Computed values

[GGA-PBEsol] In2Ba3O5Se in P4/mmm: enthalpy of formation = -2.16 eV/atom
[r²SCAN] Sn2Te in Cmcm (remark: doubtful: it includes the strain energy of another functional's geometry): enthalpy of formation = 0.11 eV/atom